The reaction Ga(CH3)3(g) + H* → Ga(CH3)2* + CH4(g) (exchange with a surface group; the molecule's C atom bonds to the surface group's H atom, and the rest of the molecule stays on the surface) at a surface N adatom on 2×2-reconstructed GaN(0001) surface with N adatoms and H coverage (lateral cell area of 1.05 nm²) was studied in transition-state theory on r2SCAN+rVV10 (remark: not checked against measurements; a lower path may exist), where its log10 of the rate constant of crossing the barrier in s⁻¹ (from the adsorbed state, 700 °C) equals 7.8, its log10 of the rate constant of crossing the barrier in s⁻¹ (from the adsorbed state, 900 °C) equals 8.7 and its log10 of the rate constant of crossing the barrier in s⁻¹ (from the adsorbed state, 1100 °C) equals 9.3.
Within transition-state theory on rev-vdW-DF2//r2SCAN+rVV10, the etch step (*Ge)2(*GeH)Ge(SH) + HF(g) + H2O(g) → (*Ge)(*GeH)GeF(SH) + *GeH + H2O(g) (HF breaking the Ge-Ge back bond, with H2O as the proton's relay) on Ge(100)-(2×1) with mixed SH/H termination, one SH and one H on every dimer, all SH on a common side of the row (site atom Ge initially bonded to S (2.26 Å) and three Ge (2.45, 2.46, 2.50 Å), 1.28 nm² supercell) (remark: r2SCAN+rVV10 missed its lab check on barriers) is found to have a log10 of the rate constant of crossing the barrier in s⁻¹ (from the adsorbed state, 25 °C) of -16.3, a log10 of the rate constant of crossing the barrier in s⁻¹ (from the adsorbed state, 250 °C) of -4.5 and a log10 of the rate constant of crossing the barrier in s⁻¹ (from the adsorbed state, 600 °C) of 1.8.
The etch step *OH + *OH → *O + H2O(g) (H2O forming from OH and a neighbouring OH; once the site has reacted with 2 HCl) on clean (110) face of GeO₂ in the tetragonal rutile structure (1.07 nm² slab model) was studied in transition-state theory on RPBE//r2SCAN+rVV10 (remark: not checked against measurements; sensitive to the slab's thickness; the initial surface may have a lower form; the products lie above the transition state), where its log10 of the rate constant of crossing the barrier in s⁻¹ (25 °C) equals -17.5, its log10 of the rate constant of crossing the barrier in s⁻¹ (250 °C) equals -4.1 and its log10 of the rate constant of crossing the barrier in s⁻¹ (600 °C) equals 3.0.
Within transition-state theory on RPBE//r2SCAN+rVV10, the reaction Co(C5H5)(CO)* → Co(C5H5)* + CO* (further dissociation; following CoCp(CO)2 → Co(C5H5)(CO)* + CO*; the grafted Co is bonded to three Al of the surface) on clean (111) surface of Al (lateral cell area of 1.10 nm²) (remark: not checked against measurements) is found to have a log10 of the rate constant of crossing the barrier in s⁻¹ (100 °C) of 4.4, a log10 of the rate constant of crossing the barrier in s⁻¹ (200 °C) of 6.2, a log10 of the rate constant of crossing the barrier in s⁻¹ (300 °C) of 7.3 and a log10 of the rate constant of crossing the barrier in s⁻¹ (400 °C) of 8.1.
Within transition-state theory on ωB97M-V//r2SCAN+rVV10 with a CCSD(T) cluster correction, the reaction Ge2H5* → GeH* + GeH4(g) (elimination from an adsorbed fragment; the group's GeH3 leaves with one of its own H atoms) at the two atoms of one dimer (Ge-Ge2H5 and Ge-H) on H/Si(001)-(2×1), H-covered everywhere but the reaction site (lateral cell area of 2.36 nm²) (remark: not checked against measurements; the products lie above the transition state) is found to have a log10 of the rate constant of crossing the barrier in s⁻¹ (from the start of the path, 400 °C) of 1.1, a log10 of the rate constant of crossing the barrier in s⁻¹ (from the start of the path, 600 °C) of 3.8, a log10 of the rate constant of crossing the barrier in s⁻¹ (from the start of the path, 800 °C) of 5.6 and a log10 of the rate constant of crossing the barrier in s⁻¹ (from the start of the path, 1000 °C) of 6.8.
Within transition-state theory on r2SCAN+rVV10, the etch step *AsH2 + *AsH → *As + AsH3(g) (AsH3 forming from AsH2 and a neighbouring AsH; once the site has reacted with 3 HBr) on clean GaAs(110) (1.35 nm² slab model) (remark: not checked against measurements; the initial surface may have a lower form; the products lie above the transition state) is found to have a log10 of the rate constant of crossing the barrier in s⁻¹ (25 °C) of 4.5, a log10 of the rate constant of crossing the barrier in s⁻¹ (250 °C) of 7.9 and a log10 of the rate constant of crossing the barrier in s⁻¹ (600 °C) of 9.7.
The ligand transfer F* + Al(C2H5)3 → C2H5* + AlF(C2H5)2, which hands C2H5 to a top Si atom (originally bonded to 3 O and 1 F) on amorphous SiO2 with 4.1 F per nm² (1.45 nm² cell) was studied in transition-state theory on r2SCAN+rVV10 (remark: this method missed its lab check on barriers; a higher saddle may lie on the way; one patch of a glass that a learned potential made; the surface is metastable, as it has a lower form), where its log10 of the rate constant of crossing the barrier in s⁻¹ (from the adsorbed state, 150 °C) equals 1.4, its log10 of the rate constant of crossing the barrier in s⁻¹ (from the adsorbed state, 250 °C) equals 3.4 and its log10 of the rate constant of crossing the barrier in s⁻¹ (from the adsorbed state, 350 °C) equals 4.7.
The reaction N-H* + CoCp(CO)2 → N-Co(CO)2* + CpH (first ligand exchange) on β-Si3N4(0001) with 6.0 NH2 and 6.0 NH per nm² (1.50 nm² cell) was studied in transition-state theory on HSE06-D3(BJ)//r2SCAN+rVV10 with a ωB97M-V cluster correction (remark: r2SCAN+rVV10 missed its lab check on barriers; the products lie above the transition state), where its log10 of the rate constant of crossing the barrier in s⁻¹ (from the adsorbed state, 100 °C) equals -20.7, its log10 of the rate constant of crossing the barrier in s⁻¹ (from the adsorbed state, 200 °C) equals -13.7, its log10 of the rate constant of crossing the barrier in s⁻¹ (from the adsorbed state, 300 °C) equals -9.1 and its log10 of the rate constant of crossing the barrier in s⁻¹ (from the adsorbed state, 400 °C) equals -5.9.
Within transition-state theory on r2SCAN+rVV10, the reaction C2H5* + H* → C2H6(g) (recombinative desorption) at a threefold atom at the trench's edge and the dimer atom that it bears (In-C2H5 and As-H) on otherwise clean InAs(001)-β2(2×4) (2.96 nm² cell) (remark: this method missed its lab check on barriers; a higher saddle may lie on the way) is found to have a log10 of the rate constant of crossing the barrier in s⁻¹ (400 °C) of 1.5, a log10 of the rate constant of crossing the barrier in s⁻¹ (550 °C) of 3.6 and a log10 of the rate constant of crossing the barrier in s⁻¹ (700 °C) of 5.1.
The etch step (*Si)3Si(OH) + HBr(g) → (*Si)3SiBr + H2O(g) (HBr replacing OH) on Si(111) surface with each topmost Si atom capped by a single OH (1.15 nm² slab model) was studied in transition-state theory on rev-vdW-DF2//r2SCAN+rVV10 (remark: r2SCAN+rVV10 missed its lab check on barriers; a higher saddle may lie on the way; the saddle covers only a later part of the step), where its log10 of the rate constant of crossing the barrier in s⁻¹ (from the adsorbed state, 25 °C) equals 3.3, its log10 of the rate constant of crossing the barrier in s⁻¹ (from the adsorbed state, 250 °C) equals 7.2 and its log10 of the rate constant of crossing the barrier in s⁻¹ (from the adsorbed state, 600 °C) equals 9.3.
The reaction NH3(g) → NH2* + H* (dissociative adsorption; NH2 goes to the In adatom and H to the N rest atom) at an adatom and the nearest rest atom (bare In and bare N) on 2×2 In adatom structure of clean InN(0001̄) (lateral cell area of 1.30 nm²) was studied in transition-state theory on RPBE//r2SCAN+rVV10 (remark: r2SCAN+rVV10 missed its lab check on barriers), where its log10 of the rate constant of crossing the barrier in s⁻¹ (from the adsorbed state, 400 °C) equals 12.1, its log10 of the rate constant of crossing the barrier in s⁻¹ (from the adsorbed state, 550 °C) equals 12.2 and its log10 of the rate constant of crossing the barrier in s⁻¹ (from the adsorbed state, 700 °C) equals 12.3.
Within transition-state theory on rev-vdW-DF2//r2SCAN+rVV10, the reaction O-H* + O-GaCl2* → (O)2GaCl* + HCl (later ligand exchange; following O-H* + GaCl3 → O-GaCl2* + HCl; the grafted Ga is bonded to one O and two OH of the surface) on hydroxyl-covered β-Ga₂O₃(010) surface bearing 5.8 terminal and 5.8 bridging OH groups nm⁻² (lateral cell area of 1.37 nm²) (remark: r2SCAN+rVV10 missed its lab check on barriers; a lower path may exist; the products lie above the transition state; the saddle may be that of another motion) is found to have a log10 of the rate constant of crossing the barrier in s⁻¹ (100 °C) of -2.8, a log10 of the rate constant of crossing the barrier in s⁻¹ (200 °C) of 0.7, a log10 of the rate constant of crossing the barrier in s⁻¹ (300 °C) of 3.0 and a log10 of the rate constant of crossing the barrier in s⁻¹ (400 °C) of 4.5.
The reaction MoCl5 → MoCl4* + Cl* (dissociative adsorption) on clean (111) surface of Pt (lateral cell area of 1.07 nm²) was studied in transition-state theory on r2SCAN+rVV10 (remark: this method missed its lab check on barriers; its electronic state is in doubt), where its log10 of the rate constant of crossing the barrier in s⁻¹ (from the adsorbed state, 100 °C) equals 10.5, its log10 of the rate constant of crossing the barrier in s⁻¹ (from the adsorbed state, 200 °C) equals 11.0, its log10 of the rate constant of crossing the barrier in s⁻¹ (from the adsorbed state, 300 °C) equals 11.4 and its log10 of the rate constant of crossing the barrier in s⁻¹ (from the adsorbed state, 400 °C) equals 11.6.
Within transition-state theory on RPBE//r2SCAN+rVV10, the reaction H* + H* → H2(g) (recombinative desorption) at two bonded surface atoms (Ga-H and Bi-H) on otherwise clean GaAs(110) surface (lateral cell area of 1.35 nm²) (remark: r2SCAN+rVV10 missed its lab check on barriers) is found to have a log10 of the rate constant of crossing the barrier in s⁻¹ (400 °C) of 8.6, a log10 of the rate constant of crossing the barrier in s⁻¹ (550 °C) of 9.4 and a log10 of the rate constant of crossing the barrier in s⁻¹ (700 °C) of 9.9.
Within transition-state theory on RPBE//r2SCAN+rVV10, the reaction O-H* + O-La(OH)2* → (O)2La(OH)* + H2O (condensation; following O-H* + LaCp3 → O-La(C5H5)2* + CpH and then O-La(C5H5)2* + H2O → O-La(C5H5)(OH)* + CpH and then O-La(C5H5)(OH)* + H2O → O-La(OH)2* + CpH; the grafted La is bonded to one O and two OH of the surface) on hydroxylated α-Al2O3(0001), with 15.3 bridging OH per nm² (1.37 nm² cell) (remark: not checked against measurements; the products lie above the transition state) is found to have a log10 of the rate constant of crossing the barrier in s⁻¹ (100 °C) of 4.4, a log10 of the rate constant of crossing the barrier in s⁻¹ (200 °C) of 6.1, a log10 of the rate constant of crossing the barrier in s⁻¹ (300 °C) of 7.2 and a log10 of the rate constant of crossing the barrier in s⁻¹ (400 °C) of 7.9.
The reaction O-H* + Ti(NMe2)4 → O-Ti(NMe2)3* + HNMe2 (first ligand exchange) on 4H-SiC(0001) slab whose top Si atoms each carry one OH (lateral cell area of 0.98 nm²) was studied in transition-state theory on rev-vdW-DF2//r2SCAN+rVV10 (remark: r2SCAN+rVV10 missed its lab check on barriers; on the hexagonally stacked one of this polytype's two terraces), where its log10 of the rate constant of crossing the barrier in s⁻¹ (from the adsorbed state, 100 °C) equals 11.2, its log10 of the rate constant of crossing the barrier in s⁻¹ (from the adsorbed state, 200 °C) equals 11.4, its log10 of the rate constant of crossing the barrier in s⁻¹ (from the adsorbed state, 300 °C) equals 11.6 and its log10 of the rate constant of crossing the barrier in s⁻¹ (from the adsorbed state, 400 °C) equals 11.7.
Within transition-state theory on ωB97M-V//r2SCAN+rVV10, the reaction O-H* + Ti(OiPr)4 → O-Ti(OiPr)3* + iPrOH (first ligand exchange) on hydroxylated monoclinic ZrO₂ (1̄11) with terminal OH, bridging OH and H₂O densities of 2.3, 2.3 and 2.3 nm⁻² respectively (lateral cell area of 1.33 nm²) (remark: r2SCAN+rVV10 missed its lab check on barriers; the products lie above the transition state) is found to have a log10 of the rate constant of crossing the barrier in s⁻¹ (from the adsorbed state, 100 °C) of 1.9, a log10 of the rate constant of crossing the barrier in s⁻¹ (from the adsorbed state, 200 °C) of 4.3, a log10 of the rate constant of crossing the barrier in s⁻¹ (from the adsorbed state, 300 °C) of 5.8 and a log10 of the rate constant of crossing the barrier in s⁻¹ (from the adsorbed state, 400 °C) of 6.8.
The reaction OH* → O* + H* (ligand's decomposition on a metal; following H2O → OH* + H) on clean (111) surface of Cu (lateral cell area of 0.88 nm²) was studied in transition-state theory on r2SCAN+rVV10 (remark: not checked against measurements), where its log10 of the rate constant of crossing the barrier in s⁻¹ (100 °C) equals -7.5, its log10 of the rate constant of crossing the barrier in s⁻¹ (200 °C) equals -3.2, its log10 of the rate constant of crossing the barrier in s⁻¹ (300 °C) equals -0.4 and its log10 of the rate constant of crossing the barrier in s⁻¹ (400 °C) equals 1.6.
The reaction O-H* + O-AlMe(OiPr)* → (O)2Al(OiPr)* + CH4 (later ligand exchange; following O-H* + AlMe2(OiPr) → O-AlMe(OiPr)* + CH4; the grafted Al is bonded to two O and one OH of the surface) on hydroxylated m-HfO₂(001) (7.6 bridging OH nm⁻²) (lateral cell size 1.06 nm²) was studied in transition-state theory on RPBE//r2SCAN+rVV10 (remark: r2SCAN+rVV10 missed its lab check on barriers), where its log10 of the rate constant of crossing the barrier in s⁻¹ (100 °C) equals 0.8, its log10 of the rate constant of crossing the barrier in s⁻¹ (200 °C) equals 3.4, its log10 of the rate constant of crossing the barrier in s⁻¹ (300 °C) equals 5.1 and its log10 of the rate constant of crossing the barrier in s⁻¹ (400 °C) equals 6.3.
Within transition-state theory on RPBE//r2SCAN+rVV10, the reaction CH3* + H* → CH4(g) (recombinative desorption) at two bonded surface atoms (In-CH3 and N-H) on otherwise clean GaN(10-10) (1.32 nm² cell) (remark: r2SCAN+rVV10 missed its lab check on barriers) is found to have a log10 of the rate constant of crossing the barrier in s⁻¹ (700 °C) of 0.0, a log10 of the rate constant of crossing the barrier in s⁻¹ (900 °C) of 2.2 and a log10 of the rate constant of crossing the barrier in s⁻¹ (1100 °C) of 3.8.
The reaction Pb (adatom) + Si (top layer) → Pb (top layer) + Si (adatom) (an adatom's exchange into the top layer) on clean Si0.75Ge0.25(001)-2×1, strained to the lattice of Si (−1.0%) (2.36 nm² cell) was studied in transition-state theory on RPBE//r2SCAN+rVV10 (remark: not checked against measurements; a structure isn't fully relaxed; one random arrangement of the alloy), where its log10 of the rate constant of crossing the barrier in s⁻¹ (400 °C) equals 3.2, its log10 of the rate constant of crossing the barrier in s⁻¹ (600 °C) equals 5.5, its log10 of the rate constant of crossing the barrier in s⁻¹ (800 °C) equals 6.9 and its log10 of the rate constant of crossing the barrier in s⁻¹ (1000 °C) equals 7.8.
The reaction OH* → O* + H* (ligand's decomposition on a metal; following H2O → OH* + H) on clean (110) surface of W (lateral cell area of 1.13 nm²) was studied in transition-state theory on r2SCAN+rVV10 (remark: not checked against measurements), where its log10 of the rate constant of crossing the barrier in s⁻¹ (100 °C) equals 7.7, its log10 of the rate constant of crossing the barrier in s⁻¹ (200 °C) equals 8.9, its log10 of the rate constant of crossing the barrier in s⁻¹ (300 °C) equals 9.6 and its log10 of the rate constant of crossing the barrier in s⁻¹ (400 °C) equals 10.2.
Within transition-state theory on HSE06-D3(BJ)//r2SCAN+rVV10, the reaction Cl* + H* → HCl(g) (recombinative desorption) at two bonded surface atoms (Ga-Cl and Sb-H) on otherwise clean GaSb(110) surface (lateral cell area of 1.58 nm²) (remark: r2SCAN+rVV10 missed its lab check on barriers) is found to have a log10 of the rate constant of crossing the barrier in s⁻¹ (400 °C) of 3.4, a log10 of the rate constant of crossing the barrier in s⁻¹ (550 °C) of 5.2 and a log10 of the rate constant of crossing the barrier in s⁻¹ (700 °C) of 6.4.